[HSE06 on r2SCAN geometries] amorphous In-Zn oxide (In:Zn = 2:1), O atom (bonded to 3 In; 2.71 Å from the defect) at interstitial H (charge -1; as H on metal; nearest metals In at 1.9 Å, In at 2.0 Å, Zn at 2.9 Å, In at 3.1 Å and In at 3.1 Å) (remark: such values missed their lab check; a learned potential made the glass; usually not the lowest form at this charge): NQCC C_Q for ¹⁷O = 3.88 MHz